We ran RPBE//rev-vdW-DF2 on O2* → 2 O* over hfac-covered Ru(0001) at an hfac density of 1.3 nm⁻² (1.59 nm² cell, hfac: hexafluoroacetylacetonate) (remark: any barrier to entering the layer is left out; no saddle was found on the path; the top lies below the separated reactants or products) and found that its E_max(proposed path) − E(gas-phase reactant) is -1.35 eV.
We ran optB88-vdW//rev-vdW-DF2 on the bond-breaking step MoO2Br2* → MoOBr2* + oxygen adatom on molybdenum (321) with a preadsorbed NH density of 12.6 nm⁻² (surface cell area 1.11 nm²) (remark: the same calculation in rev-vdW-DF2 missed its lab check on clean surfaces' barriers; the barrier may be far too high, as the top wasn't joined to the reactant; no saddle, as the path falls straight to the products) and found that its E_max(proposed path) − E(gas-phase reactant) is -3.08 eV.
When the dissociative step Si2H6* → 2 SiH3* on the Si-terminated NbSi2(10-12) slab precovered to 5.2 I nm⁻² (surface cell area 1.53 nm²) is calculated with optB88-vdW//rev-vdW-DF2 (remark: the same calculation in rev-vdW-DF2 missed its lab check on clean surfaces' barriers; the layer rearranges into a higher form than its reference, and a lower one may exist; any barrier to entering the layer is left out; no saddle, and the path may rise further), the E_max(proposed path) − E(gas-phase reactant) is 1.12 eV.
When the reaction Si2H6* → 2 SiH3* on Ni/Si-terminated NiSi(111) precovered with 1.9 Me-amd per nm² (1.54 nm² cell, Me-amd: N,N'-dimethylacetamidinate) is calculated with rev-vdW-DF2 (remark: this method missed its lab check on clean surfaces' barriers; the search may have missed a lower arrangement of the layer; the barrier may be far too high, as the top wasn't joined to the reactant; getting through the layer probably has a higher barrier; no saddle, as the path falls straight to the products), the E_max(proposed path) − E(gas-phase reactant) is -0.04 eV.
We ran RPBE//rev-vdW-DF2 on SiH3CH3(ads) → SiH2CH3(ads) + H(ads) on Si-terminated CoSi2(111), CH2CHCH2-precovered at 6.3 nm⁻² (surface cell area 1.12 nm²) (remark: the surface itself rearranges; the search may have missed a lower arrangement of the layer; no saddle was found on the path) and found that its E_max(proposed path) − E(gas-phase reactant) is 2.82 eV.